DFT results

[vdW-DF2] Mo(NtBu)2(NMe2)2 adsorbed on bare Mo(110), undissociated, 0.65 molecules/nm² (remark: at best metastable, as a reacted form is lower in r2SCAN+rVV10): shortest bond from adsorbate Mo to surface Mo = 2.73 Å
[rev-vdW-DF2] Mo(N(CH3)2)(NH3) adsorbed on Mo/N-terminated β-Mo2N(001): shortest bond from adsorbate Mo to surface Mo = 2.27 Å, shortest bond from adsorbate N to surface Mo = 2.19 Å, longest Mo-N bond length within the adsorbate = 2.25 Å, longest C-N bond length within the adsorbate = 1.48 Å